Computed values

HfSSe, 2D slab / WC+SOC / hole mass (harmonic mean over directions) 0.172 m_e
Ge2BiInS5 (#156) / TASK / hole mass (harmonic mean over directions) 0.432 m_e
Ag2TeO3 (#12), -1% uniaxial strain along [100] / PBE (remark: doubtful) / hole mass (harmonic mean over directions) 1.304 m_e
rubidium bismuth arsenide Rb6BiAs (#123), at 6 GPa / PBE+D3(BJ) (remark: doubtful) / hole mass (harmonic mean over directions) 0.760 m_e
α-quartz SiO2 (P3221) / revPBE (remark: doubtful) / hole mass (harmonic mean over directions) 3.196 m_e
orthorhombic SiSe2 (Ibam), +0.5% biaxial strain in the (100) plane / rev-vdW-DF2 / hole mass (harmonic mean over directions) 1.221 m_e
thallium rhenium sulfide TlReS4 (#141) / SCAN / hole mass (harmonic mean over directions) 0.696 m_e
HfSi5C6 (P3m1) / LDA / hole mass (harmonic mean over directions) 0.456 m_e
InGa3Al2N6 (Cm), -0.5% biaxial strain in the (001) plane / PBE / hole mass (harmonic mean over directions) 0.597 m_e / energy relative to the unstrained cell 0.639 meV/atom / mean in-plane stress, positive in tension -1.594 GPa
2H-MoTe2 (#194), at 1 GPa / LDA / hole mass (harmonic mean over directions) 1.273 m_e
SnHfSrBaO6 (#47) / PBE (remark: doubtful) / hole mass (harmonic mean over directions) 1.176 m_e
barium silver oxide BaAg2O2 (#141), -0.5% biaxial strain in the (110) plane / PBEsol (remark: doubtful: the differences between the cells may be largely numerical noise or rounding) / hole mass (harmonic mean over directions) 0.557 m_e